Simulation summary

According to DFT (PBEsol), an iron atom occupying an aluminum lattice site in chalcopyrite CuAlS₂ (1 in 8) has a substitutional energy of 2.18 eV.

At the r2SCAN-L level, a neutral vacant zinc site (site 2 of 4) in Mg₃IrZn₈ intermetallic in Cm (36-atom cell) shows a density of states N(E) averaged over approximately EF ± 0.4 eV of 0.221 states/eV per atom.

According to DSH, a neutral K vacancy (site 2 of 2) in K2SnTeO6 in R3 (40-atom cell) has a calculated electronic gap between occupied and empty levels of 0.000 eV, a total magnetization of the cell of 1 μ_B and a max. atomic spin moment ms of 0.163 μ_B.

At the TASK level, Ni₉Al₂Ga intermetallic in P4/mmm shows a net spin moment of 0.23 μ_B/atom.

According to SG4, the (100) surface plane of Au₄Ag₃Sn₂ intermetallic in C2/m (13.1 Å film) has a density of states N(E) averaged over approximately EF ± 0.2 eV of 0.320 states/eV per atom.

At the PET-OMat-S (machine-learned potential) level, Ta₄TiV₃Fe₄ intermetallic in P2/m shows a Hill-averaged shear modulus GH of 71.73 GPa, a polycrystalline Young's modulus (Hill) of 191.3 GPa, an ω_max(Γ) of the simulation cell of 388.9 1/cm, a mixing energy relative to TaVFe and TaTiFe in the Imma structure of 6.130 meV per atom, a νH of 0.333 and a longitudinal sound velocity vl (polycrystalline) of 5.061 km s⁻¹.

At the DFT (r2SCAN) level, a neutral vacant scandium site in C14 Laves phase ScTc₂ (36-atom cell) shows a mean outward NN displacement Δr around the defect of -0.013 Å and a maximum host-atom displacement of 0.163 Å.

According to DFT (PBEsol), a lead atom occupying an aluminum lattice site (site 3 of 3) in CuAl₅ intermetallic in P-3m1 (1 in 20) has a substitutional energy of 1.57 eV.

At the hybrid DFT (HSE06) level, the (100) surface plane of VZnGa₂ intermetallic in I-4m2 (9.1 Å film) (remark: doubtful) shows a work function φ of 4.25 eV.

At the DFT (r2SCAN) level, TiNb5W2Co4 in I4/mmm shows a density of 10.08 g/cc, an avg. NN distance rNN of 2.699 Å, a lattice constant a of 4.460 Å, a lattice constant c of 18.48 Å, a mean Ti–neighbor distance (8 nearest neighbors) of 2.679 Å and a mean Nb–neighbor distance (8 nearest neighbors) of 2.716 Å.

According to DFT (r2SCAN), neutral magnesium on the silver site in SrMgAgZn intermetallic in R3m (32-atom cell) has a mean outward NN displacement Δr around the defect of 0.052 Å and a maximum host-atom displacement of 0.151 Å.

According to DFT (PBEsol), NaBC in P-6m2 has a cell volume per atom of 9.4 Å³/atom.

According to DFT (PBEsol), a neutral sodium interstitial in sodium gadolinium sulfide (NaGdS₂) in R-3m (28-atom cell) has a maximum host-atom displacement of 0.413 Å.

According to DD-r2SCANH, Ba₃SiS₃O₂ in Cmm2 has a calculated VBM–CBM gap of 4.75 eV.

At the BEEF-vdW level, an aluminum atom occupying a silicon lattice site (site 3 of 4) in Pt₃Ni₃Ge₂Si₄ in Pmm2 (1 in 16) (remark: doubtful: it includes the strain energy of another functional's geometry) shows a substitutional energy of -0.73 eV.

According to sX-LDA, Cd4Hg6Se4TeS5 in Pm (remark: doubtful: it includes the strain energy of another functional's geometry) has a mixing energy relative to Cd₂Hg₃Se₂Te₃ and Cd₂Hg₃Se₂S₃ in the R3m structure of 16.61 meV per atom.

At the DFT (r2SCAN) level, the (11-20) surface plane of FePd₃ intermetallic in R-3m (6.8 Å film) shows a density of states N(E) averaged over approximately EF ± 0.2 eV of 0.797 states/eV per atom, a spin polarisation near the Fermi level of -43.25 % and a max. atomic spin moment ms of 3.456 μ_B.

At the DFT (r2SCAN) level, the (001) surface plane of barium copper tin antimonide (BaCuSnSb) in Cmcm (12.0 Å film) shows an avg. NN distance rNN of 2.831 Å, a film thickness measured between the outermost atomic centers of 9.773 Å and a smallest interatomic separation of 2.572 Å.

According to r2SCAN+D3(BJ), a 2D sheet of Sn₃S₄Se₂ in C2/m (2 layers) has a hole effective mass (harmonic mean over directions) of 0.382 m_e.

At the PET-OMAD-S+D3(BJ) (machine-learned potential) level, the (100) surface plane of ordered GaP₀.₈Sb₀.₂ in I-4 (17.6 Å film) shows a surface energy γ of 1.30 J m⁻².

At the hybrid DFT (HSE06) level, ordered GaAs₀.₆Sb₀.₄ in Cm shows a calculated maximum gap around the Fermi energy of 0.639 eV and a calculated electronic gap between occupied and empty levels of 0.639 eV. Experimentally, GaAs0.6Sb0.4 (alloy, F-43m) has a band gap of 0.95 eV (298 K, E0 transition; flash-evaporated films and bulk samples, optical measurement).

According to HSE12, the (010) surface of AgZnGaTe3 in Cm (10.8 Å film) has a calculated VBM–CBM gap of 2.32 eV.

According to hybrid DFT (HSE06), the (100) surface of Cs2MgI4 in I4/mmm (8.7 Å film) has an avg. NN distance rNN of 3.171 Å, a film thickness measured between the outermost atomic centers of 6.389 Å and a smallest interatomic separation of 2.826 Å.

At the DFT (r2SCAN) level, the (010) surface plane of lithium uranium telluride (Li₂UTe₃) in C2/m (12.7 Å film) (remark: doubtful: it includes the strain energy of another functional's geometry) shows a surface energy γ of 0.58 J m⁻².

At the r2SCAN+SOC level, ZrRhGa in P-62m (remark: doubtful: it includes the strain energy of another functional's geometry) shows a formation enthalpy of -0.90 eV atom⁻¹.

At the r2SCAN+D3(BJ) level, ordered Hf₀.₂Zr₀.₈Se₂ in C2/m shows a hole effective mass (harmonic mean over directions) of 0.529 m_e.

According to MACE-MPA-0 (machine-learned potential), a neutral vacant rubidium site in rubidium sodium oxide (RbNaO) in P4/nmm (24-atom cell, from the pure elements) has a formation energy of 0.20 eV.

At the r2SCAN+D3(BJ) level, a tellurium atom occupying a bromine lattice site in PtBr₂I₂ in C2/m (1 in 10) shows a substitutional energy of 1.39 eV.

At the DFT (r2SCAN) level, TiSiC₂ in Pmc2₁ shows a cell volume per atom of 11.4 Å³/atom.

At the DFT (PBEsol) level, the (10-10) surface of Sc3Rh4Cu in R-3m (5.1 Å film) shows a work function φ of 3.85 eV.

At the hybrid DFT (HSE06) level, the (001) surface plane of barium titanium oxide (BaTiO₃) in C2/m (6.0 Å film) shows an ionisation energy of 6.47 eV.

According to DFT (r2SCAN), the (110) surface plane of B19 WIr in Pmma (3.5 Å film) has a work function φ of 4.55 eV.